NbW2MoSe8 (space group Pmm2), Sb substituting for Se (next to 2 Nb and 1 W), 6.25% Sb; r2SCAN+D3(BJ); lattice constant a 3.318 Å; lattice constant b 13.22 Å; lattice constant c 5.773 Å; mean distance from the doped site to its 3 nearest neighbours 2.838 Å; change in volume per atom 1.315 %
MgZnO2 (space group Cmmm); PBE; lattice constant a 7.868 Å; lattice constant b 7.890 Å; lattice constant c 3.299 Å; density 3.946 g/cm³; mean distance to the nearest neighbour 1.969 Å; shortest distance between two atoms 1.958 Å
1T-titanium diselenide; r2SCAN+D3(BJ); lattice constant a 3.535 Å; lattice constant c 6.034 Å [measured: a = 3.53, c = 6 Å (CdI2 type)]
MgZnAl4O8 (space group P1), In substituting for Al (site 4 of 4), 1 in 8; PBE; lattice constant a 3.149 Å; lattice constant b 5.447 Å; lattice constant c 8.680 Å; mean distance from the doped site to its 6 nearest neighbours 2.195 Å; change in volume per atom 3.505 %
Li2O6TaV (space group R3); LDA; lattice constant a 4.983 Å; lattice constant c 13.35 Å; density 5.930 g/cm³; mean distance to the nearest neighbour 1.848 Å; mean distance from Li to its 3 nearest neighbours 2.009 Å
Al2Ga2PSb3 (space group Pm), Sn_Sb (site 3 of 3), 8.33% Sn doping; PBEsol; lattice constant a 6.966 Å; lattice constant b 4.166 Å; lattice constant c 7.322 Å; mean distance from the doped site to its 4 nearest neighbours 2.628 Å; change in volume per atom -0.251 %
HfMoN4Ti2 (space group P3m1), Zr_Hf, on 1 of 4 sublattice sites; PBE; lattice constant a 2.972 Å; lattice constant c 10.74 Å; mean distance from the doped site to its 6 nearest neighbours 2.268 Å; change in volume per atom 0.229 %
Al2As3In3P2 (space group Cm), S_As (next to 3 Al and 1 In), 11.1% S doping; r2SCAN; lattice constant a 13.80 Å; lattice constant b 4.116 Å; lattice constant c 10.06 Å; mean distance from the doped site to its 4 nearest neighbours 2.539 Å; change in volume per atom -0.049 %